Computed values

formula, space group, case, functional, remark, result
HfO₂, Pca2₁, "silicon dopant on a hafnium site adjacent to a carbon dopant on an oxygen site, charge +4, at a 4-fold site of O, C1 symmetry, local vibrational mode: the 3rd highest of 5", r2SCAN, "its lab check passed, but had no case like this", harmonic wavenumber 904 cm-1; harmonic wavenumber (³⁰Si in place of ²⁸Si at the defect's Si) 894 cm-1; harmonic wavenumber (¹⁸O in place of ¹⁶O at an O 1.66 Å from the defect's Si) 890 cm-1
reaction TiCpCl3* → TiCl3* + (Cp)* on Al-terminated Al3Ti(110) precovered with 17.1 H per nm², -, 1.4 nm² cell, harmonic transition-state theory on optB88-vdW//rev-vdW-DF2, "the same calculation in rev-vdW-DF2 missed its lab check on clean surfaces' barriers; the layer rearranges into a higher form than its reference, and a lower one may exist; the search may have missed a lower arrangement of the layer; the path may rise further; only an estimate, as no saddle converged; may be too fast, as any rise to the separated fragments isn't counted", log10 of the forward rate constant in s⁻¹ (200 °C) -0.7; log10 of the forward rate constant in s⁻¹ (300 °C) 1.7; log10 of the forward rate constant in s⁻¹ (400 °C) 3.3
gaseous P(OH)(OiPr)2, -, name: hydroxydiisopropoxyphosphine, binary-encounter-Bethe (BEB) theory on G0W0 levels//ωB97X-D3(BJ), not checked against measurements, total electron-impact ionization cross section at 10 eV 0.0949 Å²; total electron-impact ionization cross section at 12 eV 0.559 Å²; total electron-impact ionization cross section at 15 eV 2.64 Å²; total electron-impact ionization cross section at 20 eV 8.10 Å²; total electron-impact ionization cross section at 30 eV 16.5 Å²; total electron-impact ionization cross section at 50 eV 23.8 Å²
interstitial Ga in amorphous Y₂O₃, -, "charge 0, mean over cells' lowest sites", DD-PBE0 on r2SCAN geometries, not checked against measurements; a learned potential made the glass; the glass settled further in some cells, solution energy (against a free Ga atom) -1.00 eV
3C-SiC, F4̄3m, "titanium dopant on a carbon site, charge +1, 1 unpaired electron, Ti relaxed off the site, like an interstitial beside a vacancy, no free-carrier scattering", r2SCAN + T-matrix and Boltzmann transport, this method missed its lab check on dopants that give free carriers; the defect's scattering is probably a little low; leaves out scattering by the defect's spin or reorientation; may not be converged in the phonon mesh, threshold defect concentration (lowering the lattice thermal conductivity at 300 K by 10%) 2.2e+18 cm⁻³; threshold defect concentration (lowering the lattice thermal conductivity at 300 K by 50%) 4.1e+19 cm⁻³
amorphous indium gallium zinc oxide with an atomic ratio of In:Ga:Zn = 10:1:1, -, "In atom (bonded to 6 O; 3.62 Å from the defect) at interstitial H (charge +1; as a hydroxyl; nearest metals Zn at 2.5 Å, In at 2.8 Å, In at 2.9 Å, In at 3.0 Å and In at 3.0 Å)", LAK on r2SCAN geometries, "such values missed their lab check, which had only other elements; a learned potential made the glass; the structure isn't a minimum in HSE06; includes a lasting rearrangement of the glass", quadrupole coupling C_Q of ¹¹⁵In 114 MHz
O vacancy near the interface of amorphous SiO₂ on one-layer MoS₂, -, "5.5 Å into the amorphous SiO2 from interface 2, at a site bonded to 2 Si", HSE06+D3(BJ), one site in one model; a metastable level; not converged with the cell's size; this method missed its lab check, vertical level above valence band of monolayer MoS2 (charge +2 to +1) 1.89 eV; relaxation energy after the vertical transition (charge +2 to +1) 1.90 eV; mass-weighted displacement ΔQ between the charge states (+2/+1) 3.9 amu^½ Å
a-InGaZnO₄ obtained at a quenching rate of 3 K ps⁻¹, -, "12 O atoms (those within 4 Å of the defect) at an O vacancy (charge 0; the missing O was bonded to 2 In and 2 Zn; nearest metals In at 1.9 Å, In at 1.9 Å, Zn at 2.2 Å, Zn at 2.3 Å and Ga at 3.4 Å)", r2SCAN, not checked against measurements; a learned potential made the glass, mean initial-state O 1s binding-energy shift (relative to the same atoms without the defect) 0.11 eV
interphase-boundary diffusion of Zn along coincidence-matched Cu(111)/O-terminated α-quartz SiO₂(0001), -, "matched at 4:1 surface cells, rotated by 0°, SiO2 strained by 2.8% and 2.8%", r2SCAN, this method missed its lab check; an idealized interface, migration barrier of the pair of substitutional Zn and a vacancy on Cu sites (along [-101]) 1.52 eV; migration barrier of the pair of substitutional Zn and a vacancy on Cu sites (along [1-21]) 1.52 eV
unsupported (101) slab of rutile GeO₂ (space group P42/mnm) containing 6 cation layers, -, "2×1 cell, with 2 × (O added as a peroxide) on each face per 46 Å² cell", r2SCAN+rVV10, not checked against measurements, "mean cation Bader charge in cation layer 1 (counted from the surface, mean of both faces) 2.47 e; mean cation Bader charge in cation layer 2 (counted from the surface, mean of both faces) 2.58 e; mean cation Bader charge in cation layer 3 (counted from the surface, mean of both faces) 2.59 e"
Mg adatom on free-standing 1L 1H-MoSe₂ with one top-face Se atom exchanged for O, -, where it lands from below, r2SCAN+rVV10, -, Bader charge of Mg 0.73 e; Hirshfeld moment of Mg 0.00 μB; net spin moment 0.0 μB; shortest Mg-Se distance 2.86 Å
"BaZrO₃ (perovskite, 8 f.u.) with La-for-Ba substitution (×2) and Ba vacancy (×1)", -, "lowest arrangement found, stress-free, space group Pm, pseudocubic axes a ≤ b ≤ c", r2SCAN+rVV10, "not checked against measurements; the cell is polar, so this may be a frozen ferroelectric's response; includes local shifts around the defects", ionic polarization from formal charges 5.5 μC/cm²
hydroxylated wurtzite ZnO(0001) (5.6 bridging OH/nm²), -, "surface O atom (bonded to Zn, and to Si of the adsorbate; accepting an H bond from O; 0.7 Å above the adsorbate-free surface's top heavy atom) beside reacted SiHMe3 (split into C3H9Si (on O) and H (on Zn)), coverage 0.92 per nm²", r2SCAN ΔSCF on r2SCAN+rVV10 geometries, "its lab check passed, but had no case like this; the slab has an unscreened polarization field; the slab's own field lowers the top's lines by roughly 0.2 eV against the substrate's; other products may be lower", "core-level O 1s binding energy (from the vacuum level of the adsorbate-free surface, calibrated to one measured line) 533.26 eV; core-level O 1s binding-energy shift (relative to the substrate's own line) -0.01 eV; initial-state part of the O 1s shift (relative to the substrate's own line) -0.80 eV"
Si vacancy–H complex near the HfO₂/Si(001) interface, -, "3.1 Å into the Si from interface 1, the upper (001) face of Si against HfO2", HSE06, one site in one model; this method missed its lab check, isotropic Si-29 hyperfine coupling of the atom with the most spin (charge state 0) -178.6 MHz
solid Fe2(C3H6Se2)(CO)6 (C3H6Se2 has SMILES [Se-]CCC[Se-]), -, "molecular crystal, space group P21, 2 formula units per primitive cell, an ordered model of a disordered crystal", r2SCAN+rVV10//rev-vdW-DF2, the same calculation in rev-vdW-DF2 missed its lab check on differences between like compounds; melting and decomposition are ignored, log10 of the vapor pressure in Pa (25 °C) -2.3; log10 of the vapor pressure in Pa (75 °C) 0.5; log10 of the vapor pressure in Pa (125 °C) 2.5; sublimation temperature at a vapor pressure of 1 Torr 387 K
interstitial Fe in amorphous Si₃N₄, -, "charge 0, mean over cells' lowest sites", r2SCAN, not checked against measurements; a learned potential made the glass; the guest binds to a flaw of the glass in some cells; charge or spin leaves the guest in some cells; an electronic state is unsure, solution energy (against bulk Fe) 1.40 eV; solution energy (against a free Fe atom) -3.23 eV